Compound & Space group & Case & Method & Result \\
\hline
rock-salt LaSb & Fm-3m & - & DFT (r2SCAN) & relative energy of the zinc-blende form 564 meV per atom \\
CaAgAs & P-62m & (20-21) surface & DFT (r2SCAN) & surface energy 0.85 J/m2 \\